Calculated properties

Q: What does B3LYP give for MgHCl in P6_3/mmc (biaxially strained by +2.25% in the (11-20) plane)?
A: The calculated band gap is 4.55 eV.

Task: estimate the MACE-MPA-0 (machine-learned potential) result for HgIn4Bi4Te in R3m (remark: without LO-TO splitting).
Answer: top optical phonon 142 cm⁻¹

Task: estimate the r²SCAN+D3(BJ) result for OsBi6O12 in R-3.
Answer: lattice constant a 10.27 Å, lattice constant c 9.298 Å, density 9.597 g/cm³ and mean distance to the nearest neighbour 2.096 Å

Task: estimate the LAK result for Ca2CdO2I2 in C2/m.
Answer: onset of strong absorption (10 per μm) 4.215 eV, reflectance at 589 nm 13.11 %, refractive index at 589 nm 2.135, extinction coefficient at 589 nm 0.000, refractive index at 193 nm 2.493 and extinction coefficient at 193 nm 1.655